* VAu3 (#221): HSE06 (remark: without LO-TO splitting) maximum zone-center phonon frequency (no LO-TO splitting) 169 cm-1